Simulation summary

* ZrS$_2$/ZrSeS van der Waals heterostructure: r2SCAN+rVV10 with HSE06 band edges (remark: this method failed a lab check: barrier for holes) valence band discontinuity ΔE$_v$ (positive if higher in the bottom layer) 0.742 eV
* orthorhombic AuSn$_4$(010)/trigonal La$_2$O$_3$(0001), lattice match 2: r2SCAN+rVV10 minimum distance across the interface d$_{min}$ 2.22 Å, interface dipole Δ 1.17 eV
* η-Ti3N2 (space group R-3m): rev-vdW-DF2 theoretical density 5.14 g/cm3, energy above the convex hull of competing phases 25 meV atom⁻¹, DOS at the Fermi level 0.44 per eV per atom
* orthorhombic Pd$_2$B(010) on top of trirutile MgSb$_2$O$_6$(100): r2SCAN+rVV10 with HSE06 band edges (remark: this method failed a lab check: a barrier's change between two metals on one substrate) φ$_{Bn}$ 0.107 eV, φ$_{Bp}$ 3.17 eV
* Fm-3m Au(100) on Fd-3m ZnGa2O4(100): r2SCAN+rVV10 with HSE06 band edges (remark: this method failed a lab check: a barrier's change between two metals on one substrate) φ$_{Bn}$ 0.419 eV, φ$_{Bp}$ 4.00 eV
* γ-AgI(100)/tetragonal TeO$_2$(101): r2SCAN+rVV10 W$_{sep}$ 0.346 J/m^2, minimum distance across the interface d$_{min}$ 2.31 Å, interface dipole Δ 0.780 eV
* P-3m1 MgCl2(0001) on Pnma SrGd2O4(100): r2SCAN+rVV10 with HSE06 band edges (remark: 4f levels left out) valence band discontinuity ΔE$_v$ (positive if higher in the film) -4.03 eV, conduction band discontinuity ΔE$_c$ (positive if higher in the film) -2.12 eV
* P21/c TaON(100) on R-3 BaSnF6(10-10): r2SCAN+rVV10 W$_{sep}$ 1.31 J/m^2, minimum distance across the interface d$_{min}$ 1.93 Å, interface dipole Δ 0.535 eV
* V5CuB6 (space group Pmmn): DFT-r2SCAN formation energy per atom -0.77 eV per atom
* F-43m AlP(110) on F-43m BP(110): r2SCAN+rVV10 W$_{sep}$ 1.83 J/m^2, minimum distance across the interface d$_{min}$ 1.96 Å, interface dipole Δ -0.872 eV
* SiO$_2$(100) [P4$_1$2$_1$2]/zinc-blende AlSb(110): r2SCAN+rVV10 with HSE06 band edges valence band discontinuity ΔE$_v$ (positive if higher in the film) -4.01 eV, conduction band discontinuity ΔE$_c$ (positive if higher in the film) 1.99 eV
* a-Er$_{0.6}$Sr$_{0.4}$O$_{1.3}$/GaN: DFT-r2SCAN (remark: a learned potential made the glass) insulator density 6.79 g/cm3, insulator ε$_∞$ 3.50